VRb2Cl3F in Immm | GGA-PBEsol (remark: not the ground state) | magnetic moment per atom: 0.4 μB per atom
Al5Ni3PtRu in P4mm | HSE | electronic DOS in a window of about ±0.2 eV centered on the Fermi energy: 0.272 states/eV per atom
chromium selenide bromide in Pmmn, two-dimensional crystal, layer count 1 | HSE | theoretical band gap: 1.2 eV
(001)-oriented Ir2MgO6 surface in P42/mnm, 18.5 Å thick | LDA | electronic DOS in a window of about ±0.2 eV centered on the Fermi energy: 0.576 states/eV per atom
(110)-oriented ZnFe4Hf5 surface in P4/mmm, 8.8 Å thick | vdW-DF3-opt1 (remark: doubtful: it includes the strain energy of another functional's geometry) | surface energy per unit area: 2.3 J/m²
Cd2BaCs2O4 in C2/m | GGA-PBEsol | bulk modulus: 43 GPa
Cu2AgNi in R3m | MACE-MPA-0 (machine-learned potential) | E_form: 0.1 eV per atom
(100)-oriented Cu8BaP4 surface in P-1, 10.1 Å thick | LDA | electronic DOS in a window of about ±0.2 eV centered on the Fermi energy: 0.367 states/eV per atom